formula, system, method, remark, result
unpassivated GaP(110) surface, "etch step (*F)(*PF)GaF2 → the surface without it + GaF3(g) (GaF3 leaving; once the site has reacted with 3 F2), 1.25 nm² cell", rev-vdW-DF2//r2SCAN+rVV10, not checked against measurements; it's only for a move to another site, reaction energy with the products still adsorbed -0.05 eV
Sn–O bond-breaking reaction of HCl with the Sn(OH)₃-OSn(OH)₂CH₃ cluster (Sn-oxo photoresist model) in water, "3 further explicit waters, etchant at 1 mol/L, its parts already together, a path on which the metal first binds the new group", PBE0-D3(BJ)/SMD//B3LYP-D4, "this method missed its lab check; the metal has fewer neighbors than in many solids, so may react far more easily than its film; the metal may hold too few waters; ωB97M-V's barriers on metals are below measured ones; forms with a further bridge, which can be much lower, were left out", "largest free energy barrier at 25 °C measured from the reactants or any preceding minimum 34.5 kJ mol⁻¹; log₁₀(k_TST/s⁻¹) per bond (25 °C, [preassociated etchant] = 1 M) 6.8"
single Sc interstitial in amorphous sp² BN, "charge +3, Fermi level at mid-gap, mean over cells' lowest sites", HSE06 on r2SCAN geometries, not checked against measurements; the glass is a bond-switching model; the glass settled further in some cells; this method may prefer other sites, solution energy (atomic Sc reference) -4.35 eV
cubic O₃Y₂, "point defect Fe(Y), on the Y site with 6 O neighbours at a mean 2.28 Å, net spin 4 μB at charge -1 and 3 μB at charge -2, in a metastable form at charge -1", DD-r2SCAN, "a lower electronic state was found; a real capture probably passes through an excited state; such barriers missed their lab check, and real ones can be far lower", "classical thermal barrier for electron capture from the 1D configuration-coordinate model, starting charge state -1 0.08 eV; non-radiative electron-capture barrier by Marcus theory, starting from charge state -1 0.07 eV"
α-cristobalite SiO₂(101) with a surface NH₂ density of 4.9 nm⁻², "Al atom (in AlCl2; bonded to 2 Cl, and to 2 N of the surface) of the adsorbed product of the step N-H* + AlCl3 → N-AlCl2* + HCl, coverage 0.61 per nm²", r2SCAN on r2SCAN+rVV10 geometries, "one of several forms of this termination; the surface is metastable, as it has a lower form; the product may have lower forms", "Al Bader charge (ground state) 2.41 e; q_Bader(Al) with the core hole (hole charge included) 2.66 e; ΔN_Bader of the adsorbate (core-hole state minus ground state, overestimates charge transfer) 0.36"
baddeleyite (O₂Zr), "point defect Cu(Zr), net spin 2 μB at charge +1 and 1 μB at charge 0", HISS, "the same atoms are lower as another defect; the host also self-traps holes; such barriers missed their lab check, and real ones can be far lower", "classical hole capture barrier at charge 0 from the configuration coordinate diagram 0.01 eV; Marcus hole-capture barrier, q = 0 0.01 eV"
the reaction (CH3)3CNH2* → CH3C(CH2)(CH3)NH2* + H* on Ru(0001) precovered with 9.8 O per nm², 1.02 nm² cell, rev-vdW-DF2, -, "carbon-hydrogen distance in the activated complex (bond being broken) 1.65 angstrom; rigid-slab imaginary frequency at the first-order saddle point, given as a positive number 765 cm^-1; net charge on the adsorbate at the saddle point (Bader partitioning) 0.12 e; zero-point vibrational energy correction to the forward reaction barrier -0.17 eV"
bare GaAs(110), "O atom (bonded to O, and to 2 Ga of the surface) of intact adsorbed O3, coverage 0.74 per nm²", r2SCAN ΔSCF on r2SCAN+rVV10 geometries, "its lab check passed, but had no case like this; at best metastable, as a reacted form is lower; a bond of the surface opens; less sure, as electrons probably drifted into a level that the hole pulls down", "O 1s binding energy (referenced to the vacuum level of the adsorbate-free surface, calibrated to one measured line) 536.65 eV"